Computed values

According to DFT-r2SCAN, the (10-11) surface of Nb4GaC2 (space group P63/mmc) has a workfunction of 3.99 eV.
At the DFT-r2SCAN level, Co₂LaGeN (space group No. 63) shows a shear modulus μ of 74 GPa and a Young's modulus E of 187 GPa.
At the DFT-r2SCAN level, the (10-10) surface of Ni₅Ca (space group No. 191) shows a surface energy σ of 1.73 J/m^2.
According to r²SCAN+U, molybdenum(III) oxide (space group No. 167) has a maximum local magnetic moment of 1.70 μB, a magnetization of 0.00 T and an energy of the lowest non-ferromagnetic order relative to the ferromagnetic state of -203 meV per magnetic atom.
At the r²SCAN+rVV10 level, InCaP (space group No. 129) shows an incompressibility of 47 GPa.
At the DFT-r2SCAN level, Co₂Sc₃Si₃ (space group No. 63) shows a mean atomic volume of 15.6 Å^3/atom.
At the r²SCAN+U level, Ti2O3 (space group C2/c) shows an incompressibility of 181 GPa. When Ti2O3 (R-3c) is measured, the bulk modulus is 208 GPa.
According to DFT-r2SCAN, Cr₃CoMg₂S₈ (space group No. 166) has a mean atomic volume of 18.3 Å^3/atom.